DFT results

r2SCAN+rVV10 run on antiparallel bilayer of GaSe-type InTe with its upper layer shifted 1/6 of the cell's long diagonal from AbbA AccA stacking, sites lettered from the bottom, anions in capitals, AbbA BaaB is at 1/3 (remark: not checked against measurements) finished: ΔE relative to AbbA BaaB stacking = 62.12 meV per unit cell, d_int (distance between the layers' facing atomic planes) = 3.890 angstrom
rev-vdW-DF2 run on bilayer of GaSe-type Ga2SSe (S-Ga-Ga-Se from the bottom) on GaSe in AbbA CbbC stacking, registry given bottom first, anions in caps, strained to a shared lattice constant a (remark: not checked against measurements; sensitive to the choice of valence shells) finished: ΔE relative to AbbA BaaB stacking = -3.74 meV per unit cell, d_int (distance between the layers' facing atomic planes) = 3.121 angstrom
optB86b-vdW run on bilayer of GaSe-type In2SeTe (Te-In-In-Se from the bottom) on GaSe-type In2SeTe (Se-In-In-Te from the bottom) in AbbA AccA stacking, stacking written from the bottom layer up, anion sites capitalized (remark: not checked against measurements; sensitive to the choice of valence shells) finished: ΔE relative to AbbA BaaB stacking = 100.55 meV per unit cell, d_int (distance between the layers' facing atomic planes) = 4.082 angstrom
optB86b-vdW run on a bilayer of GaSe-type In2SSe (S-In-In-Se from the bottom) midway between AbbA BaaB and AbbA CbbC stacking, sites lettered from the bottom, anions in capitals (remark: not checked against measurements; sensitive to the choice of valence shells) finished: ΔE relative to AbbA BaaB stacking = 16.36 meV per unit cell, d_int (distance between the layers' facing atomic planes) = 3.117 angstrom
r2SCAN+rVV10 run on bilayer of GaSe-type GaInS2 (S-Ga-In-S from the bottom) with its upper layer shifted 7/12 of the cell's long diagonal from AbbA AccA stacking, sites lettered from the bottom, anions in capitals, AbbA BaaB is at 1/3 (remark: not checked against measurements) finished: ΔE relative to AbbA BaaB stacking = 11.96 meV per unit cell, d_int (distance between the layers' facing atomic planes) = 3.164 angstrom, potential step (top vacuum minus bottom vacuum) = -787.8 mV